DFT results

## silicon dangling bond back-bonded to three nitrogen atoms near the interface of Si3N4 on polar Al0.25Ga0.75N faces, 1.0 Å into the amorphous Si3N4 from interface 2, the N face, (000-1), of Al0.25Ga0.75N against Si3N4, total charge 0, reaction: Si• + HF → Si-F + H
LC-ωPBE results
remark: one path at one site in one model; the released atom ends up bonded, not free; the start is hardly a minimum; not checked against measurements
energy of the initial state with respect to the neutral dangling bond plus free HF: -0.38 eV

## C dangling bond (three Si back bonds) near the interface of SiO2 with the polar faces of 4H-SiC, 0.8 Å into the 4H-SiC from interface 2, the C face, (000-1), of 4H-SiC against SiO2, total charge 0, reaction: C• + HF → C-F + H
r²SCAN+rVV10 results
remark: one path at one site in one model; not checked against measurements
energy of the initial state with respect to the neutral dangling bond plus free HF: -0.11 eV
apparent activation energy relative to the separated neutral dangling bond and gas-phase HF: 2.56 eV
final-state energy relative to the isolated neutral dangling bond and gas-phase HF: 1.83 eV
reaction energy for infinitely separated reactants and products: 1.98 eV